Computed values

gaseous Al2(NMe2)4(Me)2, from the crystal with space group P21/c, 4 formula units per primitive cell, hypothetical packing copied from the Ga analogue, an ordered model of a disordered crystal by rev-vdW-DF2 → lowest harmonic frequency 28 1/cm